Computed values

## corundum-type indium(III) oxide in #167
phonons at Γ and the response to a field (r2SCAN) results
static dielectric constant used in AMSET: 12.1
effective polar optical phonon energy ħω_po: 67 meV

## W$_2$SbAs$_3$O$_{12}$ in #6, temperature: 900, bands: hse06, carriers: electrons, doping: 19
phonons at Γ and the response to a field (r2SCAN) results
static dielectric constant used in AMSET: 12.8
effective polar optical phonon energy ħω_po: 75 meV